Compound & Symmetry & System & Theory & Adsorption energy of F from the exchange-correlation functional chosen for this run [eV] \\
\hline
BaLa2O4 & Pnma, no. 62 & (010) surface plane & r2SCAN meta-GGA & -0.445 \\